Computed values

Q: What does RPBE//rev-vdW-DF2 give for the formation of CH$_2$CH$_2$OH* and H* from CH$_3$CH$_2$OH* on the Ru(0001) slab with Cp preadsorbed at a surface density of 1.9 nm⁻² (1.59 nm² cell) (remark: the reactant is unbound in this method, so this means little)?
A: The reaction barrier measured from the adsorbed reactant is 1.03 eV.

Task: estimate the r2SCAN+rVV10//rev-vdW-DF2 result for the reaction Ir(EtCp)(chd)* → Ir(EtCp)* + chd* on Ir(111) precovered with 7.4 O per nm² (1.61 nm² cell, chd: 1,3-cyclohexadiene) (remark: the same calculation in rev-vdW-DF2 missed its lab check on clean surfaces' barriers; includes a transfer of charge that depends on the cell, and is probably overstated; an adsorbed state may be short-lived; DFT didn't follow the whole path).
Answer: reaction barrier measured from the adsorbed reactant 1.16 eV

Task: estimate the rev-vdW-DF2 result for the reaction acac* → CH3C(CH)O* + CH3CO* on Al/Cu-terminated η2-CuAl(001) (axes b < c < a) (acac: acetylacetonate) (remark: this method missed its lab check).
Answer: reaction barrier measured from the adsorbed reactant 0.48 eV

Task: estimate the r2SCAN+rVV10//rev-vdW-DF2 result for the dissociation of surface-bound SiHOC(CH$_3$)(CHC(CH$_3$)(O)) into surface-bound acetylacetonate (acac) and SiH on Sc/Si-terminated ScSi(010) (axes c < a < b) (acac: acetylacetonate) (remark: the same calculation in rev-vdW-DF2 missed its lab check).
Answer: reaction barrier measured from the adsorbed reactant 0.42 eV

Task: estimate the rev-vdW-DF2 result for SiH$_4$* → SiH$_3$* + H* on Co/Si-terminated CoSi(100) with 3.2 Me-amd per nm² (1.56 nm² cell, Me-amd: N,N'-dimethylacetamidinate) (remark: this method missed its lab check on clean surfaces' barriers; it may split as it lands; the layer has a lower arrangement that the search missed).
Answer: reaction barrier measured from the adsorbed reactant 0.32 eV

Task: estimate the rev-vdW-DF2 result for the CH$_3$OH* → CH$_3$* + OH* elementary step on molybdenum (321) with 1.8 acac ligands per square nanometre (1.67 nm² cell, acac: acetylacetonate) (remark: this method missed its lab check on clean surfaces' barriers; the layer has a lower arrangement that the search missed; the program warned about an electronic state).
Answer: reaction barrier measured from the adsorbed reactant 0.84 eV and reverse activation energy relative to the separately adsorbed products 3.06 eV

Task: estimate the rev-vdW-DF2 result for *CH$_3$CH$_2$I → *CH$_3$CHI + *H on PF$_3$*-precovered Rh(111), 3.0 PF$_3$* nm⁻² (1.01 nm² cell) (remark: this method missed its lab check on clean surfaces' barriers; the barrier may be too high, as the path starts above the reactants' lowest state; only an estimate, as no saddle converged; a reactant or product has no intact minimum; further bonds break past the saddle).
Answer: reaction barrier measured from the adsorbed reactant 0.81 eV

Task: estimate the r2SCAN+rVV10//rev-vdW-DF2 result for the reaction SiH3Cl* → SiH3* + Cl* on Si-terminated Mo3Si(110) precovered with 5.9 I per nm² (1.35 nm² cell) (remark: the same calculation in rev-vdW-DF2 missed its lab check on clean surfaces' barriers).
Answer: reaction barrier measured from the adsorbed reactant 1.45 eV and transition-state energy referenced to the vapour-phase reactant 1.21 eV